Relaxed structures from a DFT study of an ordered monolayer of the amine C12H27N (R-NH2 → RNH2*, R = dodecyl) on bare RuO2(110)

They can include metastable forms, forms that only their symmetry keeps from distorting, and reference structures, such as a clean host or a free molecule. Many lattices were held, and may come from another functional. Learned potentials proposed many of the starting structures, and made any amorphous part.

A slab (24 C, 54 H, 2 N, 24 O and 12 Ru atoms), relaxed in rev-vdW-DF2 with the first 12 atoms held:
116
Lattice="5.1393 -3.4846 0 3.544 5.2269 0 0 0 48" pbc="T T F"
O 2.57 -1.742 1
O 0 0 1
Ru 3.855 -2.614 2.229
O 4.937 -1.017 2.229
Ru 1.285 -0.871 2.229
O 2.367 0.725 2.229
Ru 4.342 0.871 2.229
O 6.316 1.017 2.229
Ru 1.772 2.613 2.229
O 3.747 2.759 2.229
O 2.57 -1.742 3.457
O 0 0 3.457
O 4.345 0.875 4.143
O 1.775 2.616 4.144
Ru 2.573 -1.74 5.394
O 4.544 -1.6 5.381
Ru 0.001 0 5.409
Ru 5.628 0.001 5.37
O 1.973 0.143 5.382
O 6.717 1.601 5.394
Ru 3.058 1.744 5.371
O 4.142 3.347 5.396
O 4.347 0.876 6.612
O 1.77 2.611 6.614
O 2.58 -1.732 7.321
O 5.165 -3.444 7.355
Ru 6.92 -0.855 8.549
Ru 4.372 0.903 8.546
Ru 3.852 -2.576 8.616
O 4.942 -0.972 8.624
Ru 1.322 -0.861 8.604
O 2.414 0.749 8.62
O 6.343 1.022 8.586
O 3.741 2.778 8.584
O 0.095 0.137 9.724
O 6.023 3.348 9.832
N 4.428 1.004 10.767
N 1.773 2.553 10.77
H 2.735 -0.213 10.94
H 2.129 1.608 10.949
H 5.926 -0.99 11.049
H 5.422 1.04 11.013
H 4.103 1.957 10.963
H 3.463 3.774 10.983
H 4.2 -1.011 11.314
H 7.124 1.08 11.343
C 3.674 -0.058 11.488
C 2.513 3.611 11.511
C 3.348 0.098 12.974
C 2.793 3.425 13.003
H 0.321 0.083 13.092
H 2.583 0.882 13.11
H 3.658 2.753 13.134
H 2.847 -0.847 13.267
H 7.084 -0.537 13.522
H 5.127 1.205 13.538
C 8.259 1.27 13.694
H 7.352 1.905 13.722
H 5.174 -0.519 13.943
C 4.512 0.365 13.92
H 4.621 4.005 15.058
C 3.648 4.533 15.114
C 4.048 0.693 15.338
H 3.278 1.486 15.291
H 0.968 1.267 15.463
H 2.963 3.843 15.645
H 3.544 -0.192 15.774
H 5.686 2.02 15.805
C 5.405 -2.915 15.959
H 4.433 -2.386 16.017
C 5.17 1.154 16.265
H 5.931 0.357 16.357
H 1.741 -0.245 17.319
C 0.758 0.262 17.376
H 3.886 2.324 17.549
C 4.67 1.548 17.653
H 1.575 2.216 17.83
H 3.612 4.76 17.844
H 4.175 0.677 18.125
H 6.261 2.941 18.11
C 6.013 -1.998 18.282
H 5.031 -1.487 18.333
C 5.768 2.067 18.579
H 6.553 1.294 18.689
H 2.322 0.642 19.652
C 1.339 1.15 19.699
H 4.471 3.242 19.85
C 5.248 2.46 19.961
H 0.638 0.419 20.147
H 2.156 3.096 20.174
H 4.739 1.589 20.418
H 3.298 -1.39 20.46
C 6.582 -1.114 20.612
H 5.602 -0.598 20.643
C 6.337 2.958 20.909
H 7.115 2.177 21.01
H 2.857 1.522 22.016
C 1.876 2.036 22.038
H 5.053 4.132 22.195
C 5.808 3.328 22.293
H 1.162 1.312 22.476
H 2.716 3.964 22.526
H 5.272 2.459 22.723
H 3.874 -0.568 22.847
C 7.108 -0.221 22.944
H 6.141 0.316 22.923
H 4.118 -2.247 23.345
C 3.354 -1.451 23.267
H 3.293 2.384 24.439
C 2.333 2.924 24.388
H 2.051 -0.326 24.608
C 2.814 -1.12 24.657
H 1.565 2.28 24.848
H 7.566 0.345 25.008
H 5.887 3.222 25.117
H 3.612 -0.776 25.333

A slab (24 C, 54 H, 2 N, 24 O and 12 Ru atoms), relaxed in rev-vdW-DF2 with the first 12 atoms held:
116
Lattice="5.1393 -3.4846 0 3.544 5.2269 0 0 0 48" pbc="T T F"
O 2.57 -1.742 1
O 0 0 1
Ru 3.855 -2.614 2.229
O 4.937 -1.017 2.229
Ru 1.285 -0.871 2.229
O 2.367 0.725 2.229
Ru 4.342 0.871 2.229
O 6.316 1.017 2.229
Ru 1.772 2.613 2.229
O 3.747 2.759 2.229
O 2.57 -1.742 3.457
O 0 0 3.457
O 4.329 0.855 4.128
O 1.761 2.596 4.135
O 4.532 -1.618 5.414
Ru 5.607 -0.005 5.352
O 1.959 0.126 5.415
O 6.705 1.588 5.374
Ru 3.058 1.723 5.356
O 4.133 3.331 5.377
Ru 6.103 3.469 5.408
Ru 3.534 5.211 5.426
O 6.906 -0.87 6.564
O 4.346 0.875 6.604
O 6.072 3.416 7.34
O 3.501 5.158 7.383
Ru 1.736 2.552 8.447
O 2.329 0.676 8.516
O 4.917 -1.061 8.553
Ru 4.292 0.812 8.554
Ru 7.339 2.57 8.644
O 3.692 2.689 8.649
O 6.263 0.936 8.659
Ru 4.816 4.278 8.653
O 3.53 5.194 9.736
O 6.096 3.464 9.91
H 3.718 -0.434 10.691
N 4.069 0.545 10.677
H 2.203 1.534 10.784
H 5.001 0.602 11.152
H 7.473 1.104 11.343
H 6.312 2.225 11.312
C 3.1 1.385 11.419
H 3.564 2.373 11.585
N 6.653 1.427 11.876
H 2.216 -0.249 12.518
C 2.65 0.747 12.739
H 4.297 -2.454 13.061
H 1.826 1.361 13.15
C 7.11 1.94 13.174
H 4.593 0.008 13.359
H 3.5 3.944 13.52
H 6.238 2.363 13.706
C 3.774 0.628 13.769
H 4.212 1.632 13.929
C 7.735 0.849 14.03
H 7.026 0.003 14.101
H 2.883 -0.936 14.984
C 3.348 0.059 15.123
H 5.291 -3.065 15.357
C 8.103 1.334 15.429
H 5.297 -0.716 15.64
H 2.565 0.704 15.568
H 7.202 1.764 15.91
H 4.441 3.297 15.862
C 4.529 -0.056 16.089
H 5.007 0.937 16.193
C 3.527 3.719 16.325
H 2.799 2.886 16.382
H 3.692 -1.576 17.388
C 4.171 -0.582 17.478
H 1.042 -0.199 17.681
C 3.851 4.201 17.736
H 6.139 -1.351 17.938
H 3.413 0.082 17.94
H 8.077 1.151 18.191
H 5.297 2.657 18.188
C 5.385 -0.685 18.403
H 5.866 0.31 18.482
C 4.391 3.101 18.646
H 3.648 2.282 18.711
H 4.574 -2.19 19.732
C 5.058 -1.196 19.805
H 1.927 -0.818 19.985
C 4.725 3.593 20.052
H 1.89 1.514 20.237
H 4.311 -0.527 20.275
H 6.157 2.042 20.524
H 3.819 4.045 20.503
C 6.286 -1.296 20.708
H 6.774 -0.304 20.771
H 4.503 1.687 21.046
C 5.253 2.498 20.975
H 5.489 -2.785 22.066
C 5.981 -1.795 22.121
H 2.812 -1.427 22.299
C 5.588 3.006 22.375
H 2.816 0.913 22.518
H 5.248 -1.115 22.599
H 4.691 3.492 22.808
H 6.967 1.421 22.885
C 2.087 1.59 23.002
H 2.576 2.581 23.046
C 6.08 1.918 23.326
H 5.304 1.132 23.419
H 1.34 0.094 24.402
C 1.792 1.099 24.417
H 3.656 -1.988 24.616
C 6.438 2.443 24.717
H 6.228 -1.712 24.932
H 2.708 1.044 25.028
H 7.839 0.85 25.231
H 5.549 2.927 25.162
C 6.951 1.35 25.653
H 6.182 0.577 25.816
H 7.232 1.755 26.637

A slab (24 C, 54 H, 2 N, 24 O and 12 Ru atoms), relaxed in rev-vdW-DF2 with the first 12 atoms held:
116
Lattice="5.1393 -3.4846 0 3.544 5.2269 0 0 0 48" pbc="T T F"
O 2.57 -1.742 1
O 0 0 1
Ru 3.855 -2.614 2.229
O 4.937 -1.017 2.229
Ru 1.285 -0.871 2.229
O 2.367 0.725 2.229
Ru 4.342 0.871 2.229
O 6.316 1.017 2.229
Ru 1.772 2.613 2.229
O 3.747 2.759 2.229
O 2.57 -1.742 3.457
O 0 0 3.457
O 6.896 -0.891 4.144
O 4.326 0.85 4.142
O 4.533 -1.623 5.418
Ru 5.615 -0.013 5.371
O 1.956 0.124 5.416
O 6.702 1.583 5.362
Ru 3.046 1.727 5.37
O 4.131 3.325 5.362
Ru 6.102 3.465 5.393
Ru 3.533 5.207 5.413
O 6.915 -0.865 6.62
O 4.327 0.858 6.603
O 6.057 3.388 7.316
O 3.474 5.107 7.359
O 4.882 -1.112 8.507
O 2.321 0.632 8.501
Ru 4.29 0.768 8.535
Ru 1.703 2.508 8.546
O 6.25 0.915 8.65
Ru 7.311 2.526 8.606
Ru 4.788 4.225 8.604
O 3.679 2.634 8.678
O 3.457 5.091 9.739
O 2.629 -1.673 9.834
H 0.849 0.974 10.363
H 5.39 0.099 10.689
N 4.491 0.601 10.716
H 2.417 1.284 10.722
N 1.493 1.718 10.749
H 3.789 -0.089 11.034
H 5.342 2.472 11.031
C 4.661 1.805 11.582
H 3.705 2.347 11.645
C 6.224 -1.657 12.168
H 5.254 -1.146 12.228
H 3.739 5.092 12.248
H 1.811 2.449 12.724
H 1.872 -0.099 12.816
C 0.917 0.459 12.84
H 6.188 1.01 12.899
C 5.232 1.562 12.98
H 5.501 2.558 13.383
H 3.958 -0.102 13.561
C 4.292 0.873 13.966
H 3.376 1.486 14.068
H 4.592 -2.34 14.268
C 0.431 0.624 14.279
H 3.109 3.883 14.573
H 1.124 1.295 14.825
H 4.8 4.017 15.086
C 3.833 4.555 15.076
H 5.79 0.016 15.281
C 4.882 0.644 15.357
H 5.213 1.613 15.781
H 3.538 -0.972 15.861
C 3.876 -0.013 16.303
H 2.973 0.625 16.366
H 7.553 1.87 16.496
C 3.384 4.821 16.513
H 2.517 2.881 16.936
H 0.56 0.29 16.988
H 4.22 3.032 17.4
C 3.254 3.575 17.386
H 5.294 -0.925 17.663
C 4.399 -0.275 17.714
H 3.016 -1.875 18.166
H 4.737 0.679 18.165
C 3.349 -0.92 18.618
H 2.452 -0.271 18.651
H 7.018 0.974 18.8
C 2.838 3.905 18.818
H 1.956 1.985 19.291
H 3.58 4.601 19.259
C 2.697 2.685 19.726
H 3.658 2.136 19.756
H 4.724 -1.836 20.016
C 3.833 -1.179 20.043
H 4.17 -0.225 20.494
H 5.98 2.458 20.493
C 2.765 -1.808 20.937
H 1.87 -1.155 20.949
H 6.454 0.108 21.119
C 2.277 3.047 21.15
H 3.015 3.757 21.576
H 1.408 1.131 21.66
H 3.111 1.298 22.109
C 2.147 1.842 22.079
H 4.129 -2.696 22.366
C 3.231 -2.047 22.373
H 3.552 -1.085 22.817
H 5.401 1.577 22.824
H 4.797 3.184 23.239
C 5.702 2.548 23.26
H 5.894 -0.759 23.475
C 1.736 2.217 23.503
H 2.452 2.959 23.902
H 0.965 0.255 24.066
C 1.669 1.016 24.444
H 2.657 0.535 24.539
C 6.154 2.347 24.705
H 7.051 1.708 24.755
H 2.862 -1.917 25.179
H 5.369 1.87 25.313
H 1.338 1.306 25.453

A slab (24 C, 54 H, 2 N, 24 O and 12 Ru atoms), relaxed in rev-vdW-DF2 with the first 12 atoms held:
116
Lattice="0.9744 6.9692 0 -5.1393 3.4846 0 0 0 48" pbc="T T F"
O 0 0 1
O -2.569 1.742 1
Ru -1.285 0.871 2.229
O -0.202 2.467 2.229
Ru -3.854 2.613 2.229
O -2.772 4.21 2.229
Ru -0.797 4.356 2.229
Ru -3.367 6.098 2.229
O -1.393 6.244 2.229
O -3.962 7.986 2.229
O 0 0 3.457
O -2.569 1.742 3.457
O -0.8 4.353 4.133
O -3.37 6.092 4.125
Ru -4.641 6.957 5.349
O -0.602 1.878 5.399
O -3.173 3.621 5.402
Ru -2.097 5.233 5.351
O -1.002 6.83 5.391
Ru 0.97 6.964 5.407
O -3.564 8.567 5.39
Ru -1.597 8.711 5.431
O -0.798 4.349 6.551
O -3.366 6.103 6.608
O 0.959 6.954 7.344
O -1.609 8.695 7.381
Ru -0.818 4.335 8.424
O -0.209 2.474 8.6
O -2.77 4.204 8.581
Ru -3.377 6.082 8.564
O -1.4 6.2 8.601
O -4.012 7.963 8.631
Ru -0.297 7.804 8.663
Ru -2.925 9.584 8.658
O -1.629 8.669 9.73
O -5.115 3.531 9.912
N -3.458 5.969 10.717
H -4.125 5.197 10.903
H -3.883 6.848 11.044
H -1.792 4.764 11.1
H -1.472 6.515 11.124
C -2.184 5.74 11.447
H -2.981 9.617 11.523
H -1.074 8.26 12.325
H -1.683 3.012 12.375
N -3.737 2.639 12.524
C -2.353 2.244 12.803
C -2.314 5.731 12.971
H -3.417 8.965 12.977
H -0.468 4.643 13.227
H -2.996 4.918 13.279
H -0.282 6.398 13.269
H -2.769 6.686 13.301
C -0.931 5.573 13.615
H -0.273 1.069 14.302
C -2.151 2.166 14.309
H -0.09 2.816 14.381
H -1.796 8.311 14.711
C -0.706 1.979 14.757
H -2.564 3.087 14.76
C -0.913 5.526 15.147
H -4.175 7.944 15.292
H -4.011 9.696 15.355
H -1.546 4.696 15.506
H -1.372 6.447 15.552
C 0.503 5.374 15.712
C -0.597 1.912 16.28
H -3.849 4.347 16.376
H -3.697 6.099 16.437
H -1.21 1.071 16.652
H -1.058 2.82 16.714
C -4.311 5.257 16.804
C 0.574 5.305 17.24
H -2.673 7.742 17.343
H -3.498 2.524 17.407
H -0.039 4.462 17.603
H 0.111 6.213 17.671
C -3.137 8.65 17.773
C -4.243 5.197 18.33
H -2.357 4.149 18.454
H -2.207 5.901 18.512
H -4.861 4.355 18.691
H -4.712 6.106 18.751
C -2.824 5.059 18.876
C -3.05 8.585 19.299
H -1.983 2.318 19.447
H -1.159 7.536 19.388
H -3.661 7.743 19.669
H -3.51 9.494 19.732
C -1.62 8.446 19.82
C -2.759 5.001 20.403
H -0.881 3.941 20.524
H -0.719 5.691 20.577
H -3.381 4.163 20.766
H -3.222 5.914 20.823
C -1.339 4.855 20.947
C -1.519 8.383 21.344
H 0.36 7.319 21.417
H -0.448 2.099 21.457
H -2.13 7.545 21.722
C -1.058 1.266 21.848
H -2.943 2.326 21.782
C -1.257 4.801 22.475
H -4.538 7.187 22.575
H -4.34 8.937 22.601
H -1.889 3.975 22.848
H -1.699 5.723 22.899
C 0.173 4.632 22.995
C -0.953 1.22 23.37
H 0.092 1.114 23.706
H -1.359 2.137 23.824
H -0.55 7.344 23.782
C 0.283 4.595 24.519
H -3.809 7.964 24.84
H -0.29 3.757 24.945
H -0.102 5.522 24.973

A slab (24 C, 54 H, 2 N, 36 O and 18 Ru atoms), relaxed in rev-vdW-DF2 with the first 18 atoms held:
134
Lattice="7.7089 -5.2269 0 3.544 5.2269 0 0 0 48" pbc="T T F"
O 5.139 -3.485 1
O 2.57 -1.742 1
O 0 0 1
Ru 6.424 -4.356 2.229
O 7.507 -2.76 2.229
Ru 3.855 -2.614 2.229
O 4.937 -1.017 2.229
Ru 1.285 -0.871 2.229
Ru 6.911 -0.871 2.229
O 8.886 -0.725 2.229
O 2.367 0.725 2.229
Ru 4.342 0.871 2.229
O 6.316 1.017 2.229
Ru 1.772 2.613 2.229
O 3.747 2.759 2.229
O 5.139 -3.485 3.457
O 2.57 -1.742 3.457
O 0 0 3.457
O 9.466 -2.629 4.132
O 6.899 -0.888 4.131
O 4.335 0.851 4.129
Ru 3.06 1.723 5.344
O 7.095 -3.361 5.427
Ru 8.173 -1.747 5.352
O 4.536 -1.617 5.408
O 9.273 -0.153 5.384
Ru 5.62 -0.015 5.357
O 1.962 0.127 5.407
O 6.703 1.584 5.368
Ru 8.669 1.727 5.427
O 4.135 3.329 5.368
Ru 6.107 3.469 5.404
Ru 3.536 5.208 5.423
O 1.77 2.612 6.545
O 6.905 -0.858 6.607
O 4.35 0.863 6.592
O 6.074 3.416 7.33
O 8.623 1.669 7.375
O 3.499 5.149 7.372
Ru 1.747 2.54 8.419
O 7.492 -2.823 8.499
O 2.322 0.67 8.511
Ru 4.284 0.817 8.521
O 4.891 -1.067 8.568
Ru 6.858 -0.953 8.554
O 8.833 -0.826 8.638
Ru 9.926 0.795 8.627
O 3.71 2.696 8.601
O 6.252 0.931 8.699
Ru 7.298 2.575 8.671
Ru 4.831 4.266 8.664
O 8.648 1.712 9.753
O 3.543 5.194 9.768
O 2.575 -1.726 9.967
H 6.925 -2.451 10.608
N 6.789 -1.433 10.678
H 3.457 -0.254 10.685
N 3.962 0.662 10.675
H 2.719 2.395 10.68
H 5.827 -1.346 11.03
H 8.706 -0.674 11.098
H 4.878 0.553 11.122
H 6.961 1.135 11.353
C 3.203 1.715 11.413
C 7.758 -0.838 11.634
H 5.036 2.783 11.69
H 2.393 1.242 11.994
H 3.288 4.482 11.982
C 7.236 0.472 12.192
C 4.144 2.531 12.295
H 9.183 1.343 12.447
H 7.952 -1.555 12.456
H 3.96 -2.05 12.757
H 6.327 0.277 12.799
C 3.557 3.835 12.838
C 8.273 1.18 13.055
H 4.483 1.895 13.137
H 1.965 -0.533 13.165
H 8.016 -3.876 13.384
H 2.629 3.641 13.41
C 4.226 -2.716 13.604
C 1.022 -0.663 13.73
H 8.574 0.524 13.896
H 6.178 -1.851 13.96
C 0.547 0.696 14.246
H 6.828 2.349 14.162
H 4.439 -0.031 14.279
C 5.237 -2.028 14.516
H 2.511 1.546 14.592
H 4.829 3.923 14.595
H 7.305 -4.659 14.799
H 8.524 -1.823 14.882
C 4.733 -0.713 15.102
C 1.567 1.39 15.151
H 5.509 -2.715 15.342
H 6.688 0.157 15.416
C 8.794 -2.501 15.716
H 3.806 -0.899 15.678
H 5.002 1.989 15.773
C 5.761 -0.024 15.994
H 1.828 0.714 15.989
H 3.047 3.582 16.043
H 7.858 -2.66 16.285
H 9.07 0.203 16.348
C 9.822 -1.808 16.613
C 5.271 1.292 16.592
H 6.052 -0.712 16.813
H 7.238 2.116 16.933
C 9.334 -0.477 17.183
H 4.336 1.117 17.156
H 1.994 -1.263 17.289
H 2.386 2.743 17.447
H 7.749 -4.852 17.536
C 6.303 1.953 17.503
H 8.393 -0.64 17.743
H 6.042 -3.014 17.805
C 10.35 0.213 18.093
C 5.841 3.278 18.105
H 6.567 1.252 18.319
H 4.269 -1.103 18.351
C 6.307 -3.68 18.648
H 4.929 3.111 18.71
H 2.581 0.759 18.76
H 10.607 -0.461 18.933
H 8.261 -2.781 19.019
C 3.363 -1.266 18.963
H 8.911 1.379 19.203
C 7.318 -2.978 19.553
C 2.894 0.061 19.555
H 3.668 -1.949 19.778
H 6.93 -2.013 19.919
H 3.689 0.553 20.137
H 2.028 -0.083 20.221
H 7.56 -3.597 20.433

A slab (24 C, 54 H, 2 N, 36 O and 18 Ru atoms), relaxed in rev-vdW-DF2 with the first 18 atoms held:
134
Lattice="-1.5952 8.7116 0 -6.1137 -3.4846 0 0 0 48" pbc="T T F"
O 0 0 1
O -2.569 1.742 1
O -5.139 3.484 1
O -6.316 -1.017 2.229
Ru -4.341 -0.871 2.229
O -2.367 -0.726 2.229
Ru -1.285 0.871 2.229
O -4.937 1.017 2.229
Ru -3.854 2.613 2.229
O -2.772 4.21 2.229
Ru -6.424 4.356 2.229
Ru -0.797 4.356 2.229
O -5.341 5.952 2.229
Ru -3.367 6.098 2.229
O -1.393 6.244 2.229
O 0 0 3.457
O -2.569 1.742 3.457
O -5.139 3.484 3.457
O -4.324 -0.858 4.129
O -6.899 0.888 4.131
O -3.361 6.117 4.13
Ru -5.603 0.002 5.344
Ru -2.088 5.245 5.346
Ru -6.104 -3.47 5.42
Ru -3.048 -1.73 5.359
O -1.96 -0.126 5.414
O -4.526 1.616 5.417
Ru -2.557 1.757 5.419
O -0.587 1.895 5.369
O -7.102 3.359 5.412
Ru -5.132 3.5 5.42
O -3.163 3.638 5.375
O -5.73 5.381 5.371
O -6.905 0.873 6.54
O -4.335 -0.88 6.602
O -3.373 6.109 6.599
O -6.059 -3.407 7.356
O -2.513 1.817 7.357
O -5.09 3.578 7.358
Ru -6.857 0.959 8.407
Ru -4.282 -0.767 8.54
O -4.903 1.106 8.485
Ru -3.3 6.174 8.538
O -1.335 6.306 8.51
O -6.256 -0.912 8.641
O -2.314 -0.662 8.562
Ru -1.223 0.953 8.649
Ru -3.795 2.707 8.629
O -2.701 4.298 8.603
Ru -6.367 4.457 8.655
O -5.276 6.061 8.707
O -2.55 1.783 9.8
O -5.13 3.498 9.786
O -1.608 8.694 9.843
H -4.309 0.742 10.593
N -4.226 -0.282 10.666
H -1.751 4.604 10.738
N -2.998 6.329 10.691
H -2.464 7.225 10.694
H -3.276 -0.405 11.039
H -6.166 -1.008 11.051
H -3.913 6.482 11.128
H -6.034 5.899 11.424
C -2.293 5.257 11.454
C -5.234 -0.829 11.61
H -4.115 4.132 11.562
H -2.315 2.506 12.068
H -1.534 5.715 12.111
C -4.742 -2.122 12.232
C -3.293 4.419 12.245
H -5.446 -0.081 12.397
H -0.566 0.465 12.422
H -3.853 -1.909 12.863
C -2.716 3.149 12.874
H -6.513 3.95 12.923
H -4.63 2.152 12.982
H -3.734 5.055 13.038
C -5.812 -2.804 13.076
H -2.939 0.386 13.537
H -1.871 3.398 13.547
C -3.784 2.382 13.662
C -6.908 4.616 13.715
H -6.174 -2.113 13.862
H -2.726 7.137 13.862
C -3.289 1.091 14.318
H -7.084 1.923 14.427
H -4.204 3.042 14.445
H -6.047 4.841 14.374
C -1.868 7.376 14.522
H -5.242 0.18 14.582
H -2.398 1.313 14.937
H -3.501 -1.586 15.111
C -4.346 0.409 15.193
C -1.371 6.098 15.194
H -3.299 5.129 15.343
H -2.27 8.061 15.294
C -3.863 -0.872 15.876
H -6.629 2.859 15.852
H -4.69 1.125 15.964
H -1.555 3.42 15.971
C -2.452 5.389 16.008
H -5.818 -1.779 16.099
H -2.984 -0.64 16.508
H -5.677 5.172 16.628
C -4.935 -1.553 16.731
C -1.965 4.128 16.718
H -2.865 6.094 16.755
H -3.911 3.198 16.86
H -1.119 4.385 17.386
C -6.052 5.87 17.402
H -5.293 -0.848 17.505
H -2.199 1.453 17.48
C -3.061 3.437 17.529
H -1.889 8.433 17.587
H -5.182 6.096 18.049
H -6.244 3.205 18.09
C -2.599 2.162 18.231
C -7.129 5.169 18.231
H -3.459 4.144 18.28
H -4.552 1.243 18.361
H -1.751 2.399 18.903
C -6.641 3.872 18.878
H -5.904 -2.855 19.016
H -2.841 -0.529 18.995
C -3.704 1.474 19.035
H -2.471 6.375 19.034
H -5.784 4.098 19.539
C -3.234 0.196 19.726
C -1.606 6.622 19.673
H -4.101 2.18 19.788
H -1.222 5.679 20.095
H -4.052 -0.294 20.278
H -2.425 0.409 20.444
H -1.977 7.237 20.508

A slab (24 C, 54 H, 2 N, 36 O and 18 Ru atoms), relaxed in rev-vdW-DF2 with the first 18 atoms held:
134
Lattice="-1.5952 8.7116 0 -6.1137 -3.4846 0 0 0 48" pbc="T T F"
O 0 0 1
O -2.569 1.742 1
O -5.139 3.484 1
O -6.316 -1.017 2.229
Ru -4.341 -0.871 2.229
O -2.367 -0.726 2.229
Ru -1.285 0.871 2.229
O -4.937 1.017 2.229
Ru -3.854 2.613 2.229
O -2.772 4.21 2.229
Ru -6.424 4.356 2.229
Ru -0.797 4.356 2.229
O -5.341 5.952 2.229
Ru -3.367 6.098 2.229
O -1.393 6.244 2.229
O 0 0 3.457
O -2.569 1.742 3.457
O -5.139 3.484 3.457
O -4.33 -0.851 4.129
O -6.903 0.893 4.13
O -3.347 6.11 4.128
Ru -5.632 0.024 5.345
Ru -4.627 6.972 5.339
Ru -6.102 -3.467 5.4
O -1.959 -0.126 5.404
O -4.53 1.621 5.429
Ru -2.557 1.758 5.428
O -0.592 1.901 5.365
O -7.098 3.357 5.409
Ru -5.131 3.504 5.43
O -3.161 3.638 5.388
Ru -2.072 5.239 5.361
O -5.724 5.382 5.365
O -4.332 -0.866 6.533
O -0.808 4.358 6.605
O -3.365 6.086 6.597
O -6.075 -3.419 7.32
O -2.51 1.825 7.377
O -5.1 3.564 7.384
Ru -4.301 -0.789 8.398
O -2.343 -0.652 8.505
O -4.89 1.071 8.514
Ru -3.358 6.181 8.536
O -6.243 -0.939 8.63
Ru -6.863 0.943 8.551
Ru -3.8 2.694 8.638
O -5.338 6.05 8.639
O -1.388 6.298 8.57
Ru -1.182 0.904 8.669
O -2.72 4.306 8.694
Ru -6.454 4.451 8.67
O -2.526 1.763 9.748
O -5.148 3.514 9.779
O -0.012 -0.001 9.985
H -5.828 1.98 10.622
N -6.506 1.192 10.677
N -3.411 6.606 10.657
H -2.647 -1.508 10.76
H -2.606 7.26 10.764
H -5.566 -0.707 10.87
H -1.237 5.063 11.11
H -3.199 4.574 11.161
C -6.022 0.061 11.522
H -1.895 2.771 11.542
H -5.601 5.267 11.504
C -3.463 5.517 11.665
H -5.237 0.425 12.21
H -0.463 0.878 12.267
C -1.087 2.946 12.277
C -4.837 5.339 12.298
H -4.544 3.219 12.475
H -2.718 5.717 12.459
H -2.89 1.002 12.854
H -5.086 6.216 12.927
C -0.831 1.624 12.996
H -6.953 3.621 13.029
H -1.457 3.691 13.009
C -4.838 4.059 13.134
C -2.129 1.136 13.65
H -6.157 -1.743 13.767
C -6.167 3.725 13.805
H -3.268 7.732 13.803
H -4.051 4.125 13.912
H -5.741 1.612 13.984
H -2.523 1.935 14.31
H -4.115 -0.661 14.387
H -6.49 4.565 14.449
C -2.009 -0.153 14.46
C -6.071 2.444 14.635
H -2.066 5.426 14.61
C -3.319 -0.541 15.149
H -1.216 -0.037 15.225
C -1.246 5.529 15.348
H -4.501 6.052 15.34
H -5.266 2.564 15.387
H -0.788 3.415 15.446
H -3.65 0.297 15.795
H -5.329 -2.308 15.959
C -3.219 -1.816 15.986
H -1.561 6.342 16.031
H -3.205 3.694 16.109
C -1.108 4.224 16.132
C -4.518 -2.185 16.705
H -4.005 7.014 16.734
H -6.403 0.844 16.871
C -2.389 3.804 16.851
H -5.679 4.415 16.886
H -1.921 1.693 16.956
H -4.832 -1.345 17.353
H -2.711 4.614 17.533
C -5.995 5.251 17.54
H -1.993 8.252 17.534
H -4.344 1.977 17.613
C -2.245 2.503 17.639
C -7.282 4.864 18.269
H -5.181 5.374 18.282
H -3.066 -0.027 18.448
C -3.528 2.082 18.355
H -1.431 2.613 18.383
H -6.85 2.749 18.374
H -5.987 -3.028 18.951
H -3.848 2.891 19.041
H -5.504 0.237 19.126
C -3.388 0.775 19.138
C -7.155 3.561 19.06
H -3.164 6.537 19.072
C -4.677 0.358 19.847
H -6.332 3.66 19.792
C -2.328 6.649 19.784
H -2.573 0.881 19.878
H -2.214 5.693 20.32
H -4.556 -0.598 20.382
H -2.625 7.416 20.519
H -4.991 1.12 20.581

A slab (12 C, 27 H, 1 N, 24 O and 12 Ru atoms), relaxed in rev-vdW-DF2 with the first 12 atoms held:
76
Lattice="0.9744 6.9692 0 -5.1393 3.4846 0 0 0 48" pbc="T T F"
O 0 0 1
O -2.569 1.742 1
Ru -1.285 0.871 2.229
O -0.202 2.467 2.229
Ru -3.854 2.613 2.229
O -2.772 4.21 2.229
Ru -0.797 4.356 2.229
Ru -3.367 6.098 2.229
O -1.393 6.244 2.229
O -3.962 7.986 2.229
O 0 0 3.457
O -2.569 1.742 3.457
O -0.798 4.355 4.131
O -3.363 6.101 4.124
Ru -2.092 5.236 5.346
Ru -4.639 6.961 5.345
Ru -2.568 1.746 5.41
O -0.595 1.879 5.392
O -3.172 3.628 5.392
O -0.994 6.832 5.399
Ru 0.974 6.968 5.434
O -3.565 8.574 5.397
O -0.789 4.354 6.548
O -3.369 6.1 6.597
O -2.566 1.757 7.347
O -5.132 3.495 7.387
Ru -0.785 4.38 8.421
Ru -3.359 6.093 8.544
O -0.204 2.511 8.608
O -2.729 4.218 8.587
O -1.397 6.249 8.554
O -3.966 7.977 8.607
Ru -1.313 0.906 8.666
Ru -3.818 2.605 8.671
O -5.113 3.534 9.743
O -1.624 8.676 9.927
H -0.698 5.231 10.587
N -3.46 6.031 10.697
H -4.461 5.847 10.851
H -3.257 6.997 10.994
H -2.817 4.065 11.132
C -2.663 5.081 11.527
C -1.192 5.47 11.557
H -1.1 6.572 11.623
H -3.629 8.85 11.745
H -0.343 3.72 12.522
H -3.066 5.099 12.559
C -0.38 4.818 12.672
C -4.103 8.881 12.745
H -2.303 1.747 12.816
H -4.176 9.962 12.98
H -3.137 7.115 13.549
H -0.892 4.964 13.643
C -3.202 8.198 13.771
C -1.79 8.785 13.823
H 0.034 1.631 13.971
H -2.828 2.897 14.056
H -0.832 7.017 14.621
H -3.664 8.263 14.776
C -0.9 8.096 14.858
C -0.466 1.711 14.958
H -2.839 5.059 15.149
H -0.531 2.794 15.176
H -4.676 3.431 15.797
H -1.388 8.152 15.851
C -4.744 4.513 16.021
C -3.335 5.093 16.14
H -0.535 4.921 16.296
H -3.398 6.166 16.407
H -2.401 3.294 16.885
H -0.113 1.102 17.003
C -2.46 4.363 17.161
C -1.051 4.946 17.27
H -1.08 5.999 17.597
H -0.433 4.387 17.99
H -2.953 4.395 18.15
